Simulation summary

Ti₆CN₅ in P1̄, Se_N center (site 1 of 3), 1-in-10 replacement by r²SCAN → lattice parameter a 3.067 angstrom, cell parameter along the b axis 5.310 angstrom, c 8.119 angstrom, average distance from the impurity site to the 6 nearest atoms 2.392 angstrom, relative change in mean atomic volume 6.452 %
ordered Ta₀.₅Nb₀.₅As₀.₅P₀.₅ in Imm2 by GGA-PBEsol (remark: doubtful) → Fermi-surface average of v_F 3.289 10⁵ m/s
CoNiGeSi in Pmc21, (010) surface, 5.8 Å film by r²SCAN → E_surf 2.30 J/m2
(112̄0) intermetallic MnFeNi surface in P3m1, slab thickness = 3.6 Å by GGA-PBEsol (remark: doubtful) → E_surf 2.82 J/m2
ordered Sc₀.₅Ga₀.₃₇₅Al₀.₁₂₅N in Cm by PET-MAD-S 1.6+D3(BJ) (machine-learned potential) → elastic Debye temperature θ_D 793.1 K
SnSiS4 in P-4m2, neutral Si-on-S antisite (next to 2 Si), 24-atom cell by PBE+D3(BJ) → mean outward displacement of first-shell atoms from the defect site -0.026 angstrom, max. displacement of host atoms 0.055 angstrom
(010) cotunnite-type calcium dihydride surface, slab thickness = 5.3 Å by GGA-PBEsol → E_surf 0.78 J/m2
TiPtSeS₂Te, isolated sheet by WC (remark: doubtful) → electronic DOS in a window of about ±0.4 eV centered on the Fermi energy 0.244 states/eV per atom
rutile hafnium dioxide in P4₂/mnm by HSE06@PBE → theoretical largest gap near E_F 5.679 eV, theoretical highest occupied to lowest unoccupied eigenvalue gap 5.679 eV [expt.: HfO2 (monoclinic, P21/c): band gap 5.7 eV]
(010) marcasite iron ditelluride surface, slab thickness = 15.4 Å by GGA-PBEsol (remark: doubtful) → vacuum work function 4.77 eV
PdNiSi₂ (palladium nickel silicide) in P2₁/m, (010) face, slab thickness = 8.5 Å by GGA-PBEsol → vacuum work function 4.80 eV
potassium aurate(III) (KAuO₂) in P2₁/c by GGA-PBEsol → mean interatomic distance between gold and its 4 nearest neighbouring atoms 2.013 angstrom
ordered Sn₀.₂Si₀.₈C in P3m1, Sb_Si center (site 1 of 4), 1-in-16 replacement by GGA-PBEsol → lattice parameter a 3.201 angstrom, c 13.12 angstrom, average distance from the impurity site to the 4 nearest atoms 2.097 angstrom, relative change in mean atomic volume 2.105 %
(101) intermetallic Pt₃Al surface in I4/mcm, slab thickness = 8.9 Å by PW91 (remark: doubtful: it includes the strain energy of another functional's geometry) → E_surf 1.62 J/m2
SnHf2SiO8 in Imm2, neutral Hf vacancy (site 1 of 2), 24-atom cell, from the pure elements by MACE-MPA-0 (machine-learned potential) → formation energy E_f 15.77 eV
YScN₂ (yttrium scandium nitride) in Pmmn by B3PW91 → theoretical E_gap 1.26 eV